Simulation summary

Calculations on CrCu5 (P4/mmm) (on the lattice of CrNi5) with DFT-r2SCAN yield an average nearest-neighbor distance ⟨dNN⟩ of 2.452 angstrom and a mean distance d_avg of the 12 nearest atoms from the Cu site of 2.463 angstrom.
With DFT-HSE06, we obtain for ZrPd₂Au (I4/mmm) a DOS within ~0.2 eV of EF of 0.278 states/eV per atom, an average Fermi velocity of 6.970 10⁵ m/s, a modulus of rigidity (Hill average) of 72.41 GPa, an aggregate Young's modulus Y (VRH) of 191.1 GPa, a single-crystal elastic constant C11 of 238.3 GPa and a single-crystal elastic constant C12 of 155.0 GPa.
Calculations on Zr6GaSb (Pm-3) with WC yield a DOS within ~0.2 eV of EF of 1.336 states/eV per atom.
Calculations on ZnGa4P4S (R3m) with DFT-PBEsol yield an atomic volume of 20.0 Å^3/atom.
With HISS, we obtain for MoIrGe (Imma) a computed band gap Eg of 0.00 eV.
With DFT-PBEsol, we obtain for MoPt3 (I4/mmm) an electrical resistivity at 300 K of 13.7 μΩ cm.
With PET-MAD-S 1.6 (machine-learned potential), we obtain for Pb₃S₂Se (P-3m1) a B0 of 53 GPa.
Calculations on YBiO₂I₂ (P4mm) with DFT (LDA) yield a computed band gap Eg of 1.82 eV.
With DFT-HSE06, we obtain for chalcopyrite AgInSe2 (I-42d) a length of lattice vector a of 6.169 angstrom, a unit-cell edge length c of 11.89 angstrom, a mass density of 5.587 g/cm^3, an average nearest-neighbor distance ⟨dNN⟩ of 2.622 angstrom, a shortest Ag–X distance (X in the first shell) of 2.675 angstrom and a maximum first-shell bond length around silver of 2.675 angstrom. In the lab, it shows a = 6.102, c = 11.69 Å (chalcopyrite, 298 K) and a density of 5.81 g/cm³ (chalcopyrite, X-ray).
With DFT-PBEsol, we obtain for WP2 (Cmc21) (-2% biaxial strain in the (001) plane) a DOS within ~0.2 eV of EF of 0.164 states/eV per atom, a total energy per atom referenced to zero strain of 15.56 meV/atom and an average in-plane stress (tensile positive) of -8.837 GPa.
Calculations on RbKAuAs (P2₁/m) ((010) biaxial strain, ε = -0.75%) with DFT-PBEsol (remark: without LO-TO splitting) yield a top zone-centre optical mode of 213 cm⁻¹.
Calculations on CaZnAgSi₂ (I-4m2) with DFT-r2SCAN yield a computed band gap Eg of 0.00 eV.